Computed values

crystal & case & theory & remark & result \\
\hline
amorphous SiO$_2$ with 4.1 OH/nm² & band of the symmetric Hf-O stretch of OH bonded to Hf (mixed with the motion of the slab's own bonds; one mode per cell) at the reacting site before the step O-H* + O-Hf(OH)3* → (O)2Hf(OH)2* + H2O (earlier: HfCl4 binds at O-H and loses Cl as HCl, then H2O replaces the grafted group's Cl with OH, releasing HCl (three times)), cell area 1.5 nm² & rev-vdW-DF2 & one small patch, and a learned potential made the glass & mean internuclear distance r of the bonds taking part in the stretch 1.935 Å \\
β-Si3N4(10-10) with 4.5 NH2 and 4.5 NH per nm² & band of the free N-H stretch of hydrogen-bonded NH2 bonded to Hf and Si (one mode per cell) at the reacting site after the step N-H* + HfCl4 → N-HfCl3* + HCl, 1.3 nm² cell & r2SCAN+rVV10 & the product may have lower forms & mean internuclear distance r of the bonds taking part in the stretch 1.018 Å; longitudinal interatomic force constant (Cartesian IFC) of the bond 39.6 eV/Å² \\
hydroxylated m-HfO$_2$($\bar{1}$11) with 2.3 terminal and 2.3 bridging OH groups per nm² & band of the Ru-C stretch of CH bonded to two C and Ru (mixed with the antisymmetric Hf-O stretch of O bonded to three Hf and Ru; symmetric Hf-O stretch of O bonded to two Hf and Ru; one mode per cell) at the reacting site after the step O-H* + RuCp2 → O-Ru(C5H5)* + CpH, cell area 1.3 nm² & PBEsol & the product may have lower forms & mean internuclear distance r of the bonds taking part in the stretch 2.128 Å \\